First-principles data

According to r²SCAN, an O vacancy with added 2 H near the interface of amorphous HfO2 on amorphous InGa3Zn2O8 (0.2 Å into the amorphous HfO2 from interface 1) (remark: one site in one model; shallow levels aren't counted; the passivant doesn't stay bonded at the defect) has a stable charge across the gap of amorphous InGa3Zn2O8 of 4 e.
According to r²SCAN, defect complex of an oxygen vacancy and an added chlorine atom near the a-Al2O3/a-InGa3Zn2O8 heterointerface (0.7 Å deep in a-Al2O3, measured from interface 1) (remark: one site in one model; shallow levels aren't counted) has a stable charge across the gap of amorphous InGa3Zn2O8 of 1 e.